According to HSE06 with spin-orbit coupling where it matters, at 300 K, CdBe3Te4 in I-42m has a m*_DOS,h (HSE06) of 0.34 m0.
At the r²SCAN level, tetragonal Zr3Ge2O10 in I4_1/a, tetragonal shows a G of 83 GPa and a Young modulus of 220 GPa.
At the r²SCAN+rVV10 level, W4MoCrZn6Al12 in Pm shows a formation energy of -0.15 eV per atom.
According to r²SCAN, orthorhombic CsPt2Si2 in Fmmm, orthorhombic has a ρ of 7.52 g/cm3, a decomposition energy (negative if stable) of 66 meV per atom, an E_coh of 4.83 eV per atom and a N(EF) of 0.23 per eV per atom.